Calculated properties

r2SCAN predicts that CaSc4Cu5 (P4/mmm) has a spectral width of the hyperbolic regime of 0.00 eV and a mean interband ε″ (800–2500 nm) of 25. r2SCAN gives Hg3RuF6 (P-31m) a density of electronic states at ε_F of 0.18 per eV per atom. r2SCAN predicts that Sc6NbTe2 (P-62m) has a density of electronic states at ε_F of 0.86 per eV per atom. r2SCAN gives La4PdAu (P4/mcc) an orbital-resolved DOS at E_F for La 5d (eV⁻¹ per La atom) of 0.73, an orbital-resolved DOS at E_F for La 4f (eV⁻¹ per La atom) of 0.069, an orbital-resolved DOS at E_F for Pd 4d (eV⁻¹ per Pd atom) of 0.090 and an orbital-resolved DOS at E_F for Au 5d (eV⁻¹ per Au atom) of 0.044. r2SCAN gives Y3Pd3Zn8 (Immm) a density of electronic states at ε_F of 0.43 per eV per atom. HSE06 predicts that Sn2AsSe4 (Cc) has a calculated energy gap of 0.00 eV. r2SCAN gives Sc5Cu4Au (P4/mmm) a 450 nm reflectance of 28 %, a 550 nm reflectance of 36 %, a 633 nm reflectance of 49 % and a 650 nm reflectance of 51 %. r2SCAN predicts that V3Pd (Cmmm) has a σ_abs/V for a small spherical nanoparticle in water at λ = 400–700 nm of 11 μm²/μm³ and a σ_abs/V for a small spherical nanoparticle in water at λ = 700–1350 nm of 3.8 μm²/μm³.